DFT results

compound	case	theory	remark	vacuum work function [eV]
Cl1 Zr1	isolated sheet, -0.8% biaxial strain in its plane	DFT (LDA)	-	4.09
Nb1 S1 Se1	isolated sheet, +4.5% uniaxial strain in its plane, at right angles to a shortest lattice vector, other dimensions held	DFT-PBE	doubtful	5.80
Co1 Nb1 Te2	isolated sheet, -2% biaxial strain in its plane	DFT-PBE	-	4.24
Nb1 Se2 Sn1 Te2	isolated sheet	DFT-PBEsol	doubtful	5.00
Mo1 Se3 Te1 Ti1	isolated sheet, on the lattice of ZrTiSe3Te	DFT-PBE	doubtful	4.92
NbWTe3S	sheet	DFT-PBE	-	4.95
Ni1 Se1	isolated sheet, +4% biaxial strain in its plane	DFT-PBE	-	4.63
S1 Se1 Ta1	isolated sheet, +2% biaxial strain in its plane	DFT-r2SCAN	doubtful	5.88
TiSnSSe3	sheet, -2% uniaxial strain along a shortest lattice vector	DFT-HSE06	doubtful	5.74
Co1 Mo1 S2 Se2	isolated sheet	DFT-PBE	-	4.91
Br1 Hf1 P1 Pb1	isolated sheet	DFT (LDA)	-	4.30
Re1 Se1 Te1	isolated sheet	DFT-r2SCAN	-	4.18